[r2SCAN+rVV10] tetragonal La2Sc2O (No. 123): energy of formation = -1.31 eV/atom
[r²SCAN] hexagonal Zr6OsSb2 (No. 189): energy of formation = -0.65 eV/atom
[r²SCAN] tetragonal Sc4NiPt2 (No. 139): energy of formation = -0.89 eV/atom
[r²SCAN] rhombohedral tristrontium aluminate (Sr3Al2O6) (No. 166): energy of formation = -3.18 eV/atom; vs experiment: Sr3Al2O6 (Pa-3): formation enthalpy -3544.7 kJ/mol (298 K)
[r2SCAN+U] La2MgNiO6 (R-3): energy of formation = -2.83 eV/atom
[r2SCAN+rVV10] Sc2TiN3 (I4/mmm): energy of formation = -2.16 eV/atom
[HSE] AcAs (Fm-3m): energy of formation = -1.72 eV/atom
[r²SCAN] tetragonal Li2Au6Ga (No. 136): energy of formation = -0.36 eV/atom